Simulation summary

We ran PBE on SiO2 in P6422 (+1.5% biaxial strain in the (0001) plane) and found that its energy relative to the unstrained cell is 2.748 meV/atom and its mean in-plane stress, positive in tension is 2.187 GPa. We ran r2SCAN on In$_5$Ag$_4$Au$_3$ in Cm (-2.25% biaxial strain parallel to (010), zero out-of-plane strain) and found that its density of states within about 0.4 eV of the Fermi level is 0.266 states/eV per atom and its mean in-plane stress, positive in tension is -4.818 GPa. We ran MACE-MPA-0 (machine-learned potential) on Sn$_2$Cu$_3$Ag$_3$ in Pmm2 (-0.5% isotropic strain within the (001) plane) and found that its energy relative to the unstrained cell is 0.225 meV/atom and its mean in-plane stress, positive in tension is -0.425 GPa. When WSnPtSe$_6$ in P3m1 is calculated with LDA, the calculated band gap is 0.00 eV.